PdPtSi2 [P4mm] / HSE03 / calculated E_gap: 0.00 eV
CrF6 [No. 148], (11-20)-plane biaxial strain: +1.5% / HSE06 / calculated E_gap: 3.39 eV